r2SCAN meta-GGA run on PtScSn in #190 finished: B_0 = 130 GPa
r2SCAN meta-GGA run on B4OsTi3 in #38 finished: B_0 = 255 GPa
r2SCAN+rVV10 run on P8Sr5 in #12 finished: B_0 = 51 GPa
r2SCAN meta-GGA run on Hg6Th in #123 finished: B_0 = 60 GPa
r2SCAN meta-GGA run on AgAlCdTe3 in #8 finished: B_0 = 44 GPa
r2SCAN meta-GGA run on CFe2Sc2Si2 in #12 finished: B_0 = 152 GPa
r2SCAN+rVV10 run on TlCuTiS3 in Cmc21 finished: B_0 = 39 GPa
r2SCAN meta-GGA run on Co5FeGa2 in #166 finished: B_0 = 188 GPa
r2SCAN meta-GGA run on ScTl in #123 finished: B_0 = 70 GPa
r2SCAN meta-GGA run on Mn2Co4GaGe in R-3m finished: B_0 = 203 GPa
r2SCAN+D4 run on aluminium arsenite in #148 finished: B_0 = 55 GPa
DFT (PBEsol) run on Sc4CP2 in Pbam finished: B_0 = 109 GPa
r2SCAN meta-GGA run on Cd4Ge2O7(O3) in Imm2 finished: B_0 = 66 GPa
DFT (PBEsol) run on TbScGe in I4/mmm finished: B_0 = 76 GPa
r2SCAN meta-GGA run on In2Mg3S6 in #12 finished: B_0 = 62 GPa
r2SCAN+U run on CuMn2(PO4)2 in P-1 finished: B_0 = 87 GPa
r2SCAN+D4 run on BiI2LaO2 in #51 finished: B_0 = 30 GPa
r2SCAN meta-GGA run on Rh4SnZn3 in #229 finished: B_0 = 195 GPa
r2SCAN meta-GGA run on Gd4NaS5 in #166 finished: B_0 = 68 GPa
r2SCAN+U run on ZnMnTeO6 in P42nm finished: B_0 = 201 GPa
r2SCAN meta-GGA run on La2Ni4ZnSi3 in P4mm finished: B_0 = 111 GPa
r2SCAN meta-GGA run on AgAu4In in C2/m finished: B_0 = 128 GPa
r2SCAN meta-GGA run on AlNOZn in #26 finished: B_0 = 172 GPa
r2SCAN meta-GGA run on CaLaZn10 in #191 finished: B_0 = 77 GPa